Simulation summary

| crystal | symmetry | case | theory | result | experiment |
|---|---|---|---|---|---|
| TiMn | Pm-3m | - | r2SCAN | shear modulus μ 60 GPa; elastic modulus 143 GPa | - |
| Ra2Cu3O4Br2 | I4/mmm | - | r2SCAN | formation energy per atom -1.6 eV/atom | - |
| CsIn3As2Te2 | I-4m2 | start: r²SCAN | G₀W₀@r2SCAN | smallest vertical quasi-particle gap at the G₀W₀ level with an r²SCAN reference 1.20 eV; smallest vertical gap minus band gap by single-shot GW on r2SCAN orbitals 0.00 eV | - |
| Ti2Ta4Ni3 | I4/mcm | - | r2SCAN | compression modulus 201 GPa | - |
| Li2SO4·H2O | P21 | - | r2SCAN+rVV10 | D_calc 2.15 g/cm³; decomposition energy ΔE_d (compound minus competing phases) -6 meV/atom; cohesive energy 4.30 eV/atom | density = 2.06 g/cm³ (monoclinic, single crystal, 298 K) |
| GdMgSn | I4/mmm | - | r2SCAN | shear modulus μ 39 GPa; elastic modulus 97 GPa | - |
| NaMnF5 | C2/m | - | r2SCAN+U | formation energy per atom -2.7 eV/atom | - |
| Tl2PS3 | P-1 | - | r2SCAN+rVV10 | shear modulus μ 8 GPa; elastic modulus 22 GPa | - |
| Fe2CoNi | Fm-3m | - | r2SCAN | mean atomic volume 11 A^3/atom | - |
| RbMn3CrO8 | R-3m | - | r2SCAN+rVV10 | D_calc 3.73 g/cm³; decomposition energy ΔE_d (compound minus competing phases) 15 meV/atom; cohesive energy 5.08 eV/atom | - |
| LiCdBr3 | P3m1 | - | r2SCAN+D4 | mean atomic volume 28 A^3/atom | - |
| ScNi2Zn2Ge | P6/mmm | - | PBE | magnetic moment 0.0 Bohr magnetons per atom | - |
| cadmium metatantalate | P21/c | - | PBE | theoretical smallest direct band-gap energy E_g,dir 2.88 eV | - |
| FeRuF6 | P-1 | - | r2SCAN+rVV10 | mean atomic volume 13 A^3/atom | - |
| PbCuF6 | P-1 | - | PBE | formation energy per atom -1.7 eV/atom | - |
| CaCo2O4 | P21/m | - | r2SCAN+rVV10 | compression modulus 168 GPa | - |
| Tl4SnTe3 | R-3m | - | HSE06 | theoretical band gap 0.0 eV | - |
| TlNi3O6 | C2/m | - | r2SCAN+U | D_calc 6.73 g/cm³ | - |
| LiNbRhGa | F-43m | - | r2SCAN | magnetic moment 0.0 Bohr magnetons per atom | - |
| lead bromide | Fm-3m | - | AFQMC on cohesion (against r2SCAN) | cohesive energy correction ΔE_coh from AFQMC 0.14 eV/atom | - |
| KTlU2O6 | Fm-3m | - | r2SCAN | formation energy per atom -3.0 eV/atom | - |
| Rb3LiBe4As4 | Cm | - | HSE06 | theoretical smallest direct band-gap energy E_g,dir 2.29 eV | - |
| Y2Fe8Co9 | R-3m | - | r2SCAN | D_calc 7.67 g/cm³; decomposition energy ΔE_d (compound minus competing phases) 88 meV/atom; cohesive energy 4.75 eV/atom; D(E_F) 0.65 per eV per atom | - |
| NaMn2FeO6 | Cm | - | PBE | D_calc 4.28 g/cm³; decomposition energy ΔE_d (compound minus competing phases) 23 meV/atom; cohesive energy 4.85 eV/atom | - |
| BaTiN2 | Cmce | - | r2SCAN | mean atomic volume 18 A^3/atom | - |
| URhC2 | P4/nmm | - | r2SCAN | formation energy per atom -0.2 eV/atom | - |
| La2CrTcO8 | P-1 | transition: Néel | r2SCAN linear response, mean field | linear-response MFA antiferromagnetic transition temperature T_N 137 K | - |
| Ca2CuZn2SbAs2 | P63/mmc | - | HSE06 | magnetic moment 0.0 Bohr magnetons per atom | - |
| TcCl2F2 | P-421m | - | r2SCAN | largest atomic magnetic moment 1.64 μB; μ_0M 0.00 T; ferromagnetic stabilization energy relative to the lowest competing magnetic order -55 meV per magnetic atom | - |
| CaMg2P2 | P-3m1 | - | HSE06 | theoretical band gap 2.1 eV | - |
| Cs2NaLaSb2 | P-4m2 | - | r2SCAN | formation energy per atom -0.9 eV/atom | - |
| Sr7V2O6(PO4)2P2 | P-3m1 | - | r2SCAN+U | formation energy per atom -2.8 eV/atom | - |